- RhAg8 (space group I4/mmm), (001) surface, 4.1 Å film: PBEsol work function 4.70 eV
- Hf3ZrSe6Te2 (space group Cm), sheet, 1 layer: rVV10 electron affinity 5.02 eV
- cubic Sc₆Mg₂O (space group Fm3̄m): PBEsol lattice constant a 9.004 Å
- PbCd3Se2Te2 (space group Amm2): LDA hole mass (harmonic mean over directions) 0.653 m_e
- orthorhombic Al₂Ni₃ (space group Fdd2), Pt atom occupying a Ni lattice site (site 1 of 2), sublattice concentration 1/18: HSE12s density of states within about 0.4 eV of the Fermi level 0.360 states/eV per atom
- tetragonal SnPt₅P (space group P4/mmm), Ir atom occupying a Pt lattice site (11-fold site), sublattice concentration 1/20: r2SCAN lattice constant a 3.957 Å, lattice constant c 7.077 Å, mean distance from the doped site to its 2 nearest neighbours 2.353 Å, change in volume per atom -0.383 %
- hexagonal AgY₂ (space group P6̄2m): PET-OMat-S (machine-learned potential) volume 27.6 Å³ per atom
- tetragonal Al₃CoRu₂ (space group I4/mmm): SevenNet-0 (machine-learned potential) shear modulus (Hill average) 58.01 GPa, Young's modulus (Hill average) 157.4 GPa, elastic constant C11 270.0 GPa, elastic constant C12 129.2 GPa, elastic constant C13 153.0 GPa, elastic constant C33 235.9 GPa
- trigonal Ni₂SeS₃ (space group P3̄m1), free-standing 2D crystal, 1L: r2SCAN ionization potential 5.67 eV
- tetragonal Al₄Ga₃ZnSr₂ (space group P4̄m2), Cd atom occupying a Ga lattice site (4-fold site), sublattice concentration 1/12: TM density of states within about 0.4 eV of the Fermi level 0.268 states/eV per atom
- Ta5Co (space group C2/m), (100) surface, 9.6 Å film: PBEsol work function 4.17 eV
- tetragonal SnCuBa (space group P4/nmm), Zr atom occupying a Ba lattice site, sublattice concentration 1/8: r2SCAN lattice constant a 4.660 Å, lattice constant c 7.778 Å, mean distance from the doped site to its 10 nearest neighbours 3.151 Å, change in volume per atom -2.590 %
- HfZrZn4, (100) film, about 8 Å thick ({11-20} on the underlying hexagonal axes), with Li for the outermost Zn: optB88-vdW work function 3.46 eV
- cubic dinickel boride (space group Fm3̄m), neutral vacant Ni site, supercell of 24 atoms: HSE06 density of states within about 0.4 eV of the Fermi level 0.226 states/eV per atom
- Ga₂HgSe₂, slab cut parallel to the (010) plane, thickness ≈ 9 Å, indexed as {11-20} in the underlying hexagonal cell: r2SCAN electron affinity 4.05 eV
- tetragonal AlInNi₂Pd₂Ti₂ (space group P4̄m2), Ag atom occupying a Pd lattice site, sublattice concentration 1/8: HSEsol density of states within about 0.4 eV of the Fermi level 0.528 states/eV per atom